First-principles data

According to r2SCAN+rVV10, pseudomorphic osmium on iridium (110) (2 ML thick) has a work function Φ of 4.74 eV, a minimum interatomic distance between the first monolayer and substrate Ir of 2.77 Å, an atoms-in-molecules (AIM) charge per atom of the first layer of 0.13 e, an abs(ms) per atom in the topmost layer, Hirshfeld partitioning of 0.00 Bohr magnetons and an Ed − EF of the surface layer of -1.72 eV.
According to PBEsol ΔSCF on r2SCAN+rVV10 geometries, a Si atom (in C6H15O3Si; bonded to 3 O, and to O of the surface) of reacted Si(OEt)4 (split into C6H15O3Si (on Ir and O) and C2H5O (on Ir)) on Ir(111), with a quarter layer of O in fcc hollows (2×2) (coverage 0.98 per nm²) (remark: not checked against measurements; other products may be lower) has a core-level Si 2p3/2 binding-energy shift (relative to Si bonded to 4 O in gaseous Si(OEt)4, after adding the adsorbate-free surface's work function) of -0.37 eV.
According to ωB97M-V/SMD//B3LYP-D4, the first intermediate in the aqueous cleavage of the Sn-O bond of Sn(OH)3-OZn(OH)(H2O)2 (a cluster model of an oxide of In, Ga, Zn or Sn, such as IGZO or ITO) by H3PO4 (3 further explicit waters, etchant at 1 mol/L, a path on which the metal first binds the new group; at this point: with the bond whole and a new group other than water on the metal) has a Wiberg bond index of the Sn–O bond to the leaving group of 0.45, an intrinsic atomic orbital partial charge on the central tin atom of 1.94 e and an IAO charge on the leaving O of -0.99 e.
According to DFT-PBEsol, the strontium nickel germanide SrNi2Ge2 [#139] (r2SCAN-optimized geometry) has a ρ₀λ product along a (constant mean free path approximation) of 9.14 ×10⁻¹⁶ Ω m², a ρ₀λ product along c (constant mean free path approximation) of 13.5 ×10⁻¹⁶ Ω m² and a resistivity × mean free path (constant MFP, based on direction-averaged conductivity) of 10.2 ×10⁻¹⁶ Ω m².
At the r2SCAN+rVV10 level, a free-standing (-101) film of 8 cation layers cut from monoclinic (P21/c) ZrO2 (with 1 H2O taken up on each face per 35 Å² cell) (remark: not checked against measurements) shows an energy with respect to the bulk monoclinic (P21/c) phase and isolated H2O at 0 K of 239.9 meV per cation.
At the ωB97M-V/SMD//B3LYP-D4 with 12 explicit outer waters level, aqueous-phase [Co(CHO2)(H2O)5]+ (octahedral, quartet, ligand bound by 1 carboxyl O; ligand, in any protonation state: formate) shows a Σq_IAO(outer H2O) of 0.32 e.
At the PBE0-D3(BJ)//ωB97X-D3(BJ) level, the product complex of the gas-phase abstraction MoH2Cp2 + Cl → MoHCp2 + HCl (spin multiplicity 2) (remark: not checked against measurements) shows an enthalpy relative to the separated reactants at 298 K of -188.8 kJ mol⁻¹.
At the harmonic transition-state theory on RPBE//rev-vdW-DF2 level, the elementary step SiF3CH3* + * → CH3* + SiF3* on tetragonal MoSi2(112) with Si termination (remark: the reactant is unbound in this method, so this means little) shows a log10 of the forward rate coefficient in s⁻¹ at 200 °C of -7.4, a log10 of the forward rate coefficient in s⁻¹ at 300 °C of -4.1 and a log10 of the forward rate coefficient in s⁻¹ at 400 °C of -1.7.